## C32H40N2S2 (space group P-1)
r2SCAN+rVV10 results
enthalpy of formation: -0.08 eV per atom

## C17H22O5S (space group P1)
r2SCAN+rVV10 shifted to the HSE06 gap results
n∞: 1.70
optical dielectric constant: 2.89
refractive index at 589 nm: 1.73
optical birefringence (λ → ∞): 0.178
birefringence value (Δn) at λ = 589 nm: 0.203
Vd: 32

## MoGaBa2O6 (space group No. 139)
r2SCAN+U results
me* (DOS): 3.3 mₑ
effective DOS Nc (T = 300 K): 1.5e+20 cm⁻³
energy distance to the next-lowest conduction band with the same spin orientation: 0.18 eV
hole eff. mass: 3.9 mₑ
hole density-of-states effective mass: 3.4 mₑ
effective density of states at the valence band edge at 300 K: 1.6e+20 cm⁻³

## Y6Ni2Ir (space group Immm)
r2SCAN results
average interband dielectric loss factor ε″ over the 800–2500 nm band: 34

## Bi3InPd4Sr2 (space group No. 115)
r2SCAN+rVV10 results
Sr 4d PDOS at EF (states/eV/Sr atom): 0.46
Pd 4d PDOS at EF (states/eV/Pd atom): 0.33
In 5s PDOS at EF (states/eV/In atom): 0.097
In 5p PDOS at EF (states/eV/In atom): 0.53
Bi 6s PDOS at EF (states/eV/Bi atom): 0.052
Bi 6p PDOS at EF (states/eV/Bi atom): 0.58

## PuCd2Ag3O6 (space group No. 12)
r2SCAN shifted to the HSE06 gap results
computed energy difference ΔE (absorption onset minus band gap): 0.64 eV
photon energy at which the direct absorption coefficient reaches 10 μm⁻¹: 3.81 eV
optical absorption coefficient for vertical transitions at a wavelength of 589 nm: 0.020 per μm
ideal solar cell efficiency η (thickness L = 0.5 μm, direct absorption): 10.1 %

## BaFeO2Br (space group C2/m)
r2SCAN+U results
E_hull: 82 meV atom⁻¹
theoretical density: 4.71 g/cc

## Pt6RhTa2 (space group No. 12)
r2SCAN results
Ta 5d PDOS per atom integrated over occupied states: 3.8
occupied Ta 5d band center relative to the Fermi level: -3.75 eV
Rh 4d PDOS per atom integrated over occupied states: 8.3
occupied Rh 4d band center relative to the Fermi level: -3.10 eV
Pt 5d PDOS per atom integrated over occupied states: 8.9
occupied Pt 5d band center relative to the Fermi level: -3.83 eV

## AgYTe2 (space group No. 14)
r2SCAN+rVV10 results
average Ag Bader charge: 0.16 e
average Y Bader charge: 1.84 e
average Te Bader charge: -1.00 e

## Ga3NiCo (space group No. 74)
r2SCAN results
magnetic moment per atom: 0.00 μB per atom

## Ga2Ag3Ba (space group No. 191)
r2SCAN results
hyperbolic bandwidth: 0.00 eV
average interband dielectric loss factor ε″ over the 800–2500 nm band: 34

## W2VMnLi4O12 (space group No. 1)
r2SCAN+U results
magnetic moment per atom: 0.00 μB per atom

## TiCr2ZnO6 (space group No. 146)
r2SCAN+U results
enthalpy of formation: -2.50 eV per atom

## CaTi(SO4)3 (space group R3c)
r2SCAN results
enthalpy of formation: -2.06 eV per atom

## CrCa3N4 (space group No. 61)
HSE06 results
computed VBM–CBM gap: 2.65 eV

## InCu6 (space group No. 148)
r2SCAN results
hyperbolic bandwidth: 0.00 eV
average interband dielectric loss factor ε″ over the 800–2500 nm band: 23

## CuYCaTe2S (space group No. 63)
r2SCAN results
main component Vzz of the EFG tensor at Cu: -0.52 ×10²¹ V/m²
electric field gradient asymmetry η at the copper nucleus: 0.57
unsigned quadrupole coupling constant (QCC) of Cu: 2.79 MHz
highest zero-field quadrupole resonance frequency of the Cu nuclei: 1.47 MHz
main component Vzz of the EFG tensor at Te: 13.8 ×10²¹ V/m²
electric field gradient asymmetry η at the tellurium nucleus: 0.54

## Rh2LaAs (space group No. 63)
r2SCAN results
enthalpy of formation: -1.01 eV per atom

## maghrebite (MgAl2(AsO4)2(OH)2·8H2O)
r2SCAN + SOC results
energy separation of the spin-split valence bands: 0.00 meV
α (VB spin splitting): 0.00 eV Å
spin splitting of the conduction band: 0.00 meV
conduction-band spin-splitting coefficient α: 0.00 eV Å

## YAuZn (space group P63/mmc)
r2SCAN results
main component Vzz of the EFG tensor at Y: -1.83 ×10²¹ V/m²
electric field gradient asymmetry η at the yttrium nucleus: 0.00
main component Vzz of the EFG tensor at Zn: 11.4 ×10²¹ V/m²
electric field gradient asymmetry η at the zinc nucleus: 0.00
unsigned quadrupole coupling constant (QCC) of Zn: 33.7 MHz
highest zero-field quadrupole resonance frequency of the Zn nuclei: 10.1 MHz

## HgRbCl2F (space group No. 11)
r2SCAN + SOC results
energy separation of the spin-split valence bands: 0.00 meV
α (VB spin splitting): 0.00 eV Å
spin splitting of the conduction band: 0.00 meV
conduction-band spin-splitting coefficient α: 0.00 eV Å

## Cu2GeO3 (space group Imm2)
r2SCAN results
average Cu Bader charge: 0.67 e
average Ge Bader charge: 2.41 e
average O Bader charge: -1.25 e

## Sr3YPd8 (space group R3m)
r2SCAN results
real permittivity ε′ at 633 nm: -5.8
ε2 at 633 nm: 21

## PbBe2B2O6 (space group No. 2)
r2SCAN results
energy separation between the two highest valence bands: 0.76 eV

## Hf2MnK2Te6 (space group No. 12)
r2SCAN+rVV10 results
E_hull: 21 meV atom⁻¹
cohesive energy: 4.07 eV per atom
theoretical density: 5.65 g/cc
ΔHf (incl. SOC): -0.998 eV per atom

## Bi2Sr4O (space group No. 11)
r2SCAN+rVV10 results
volume per atom: 33.9 Å³/atom

## PbTlPSe4 (space group No. 33)
r2SCAN+rVV10 results
electron effective mass: 0.41 mₑ

## GaIn2Pd4Y (space group No. 166)
r2SCAN results
λ at the reflectance dip: 400 nm
dip reflectance: 40 %

## VBiEu2O6 (space group No. 36)
r2SCAN shifted to the HSE06 gap results
n∞: 2.91
optical dielectric constant: 8.46
refractive index at 589 nm: 1.80
optical birefringence (λ → ∞): 0.520
birefringence value (Δn) at λ = 589 nm: 0.109
photon energy at which the direct absorption coefficient reaches 1 μm⁻¹: 1.07 eV

## UAg2CeO2Se2 (space group No. 99)
r2SCAN results
shortest U–O bond length: 2.34 angstrom
shortest Ce–O bond length: 2.39 angstrom
shortest Ag–Se bond length: 2.79 angstrom

## Zn9La2Sr (space group No. 166)
r2SCAN results
La 5d PDOS per atom integrated over occupied states: 3.0
occupied La 5d band center relative to the Fermi level: -1.80 eV
La 4f PDOS per atom integrated over occupied states: 0.2
occupied La 4f band center relative to the Fermi level: -1.10 eV
Zn 3d PDOS per atom integrated over occupied states: 10
occupied Zn 3d band center relative to the Fermi level: -7.35 eV

## Zr2PuMg3N6 (space group No. 12)
r2SCAN results
mh* at 21° from [101]: 0.78 mₑ
hole mass along the b-axis: 1.4 mₑ
mh* at 20° from [10−1]: 30 mₑ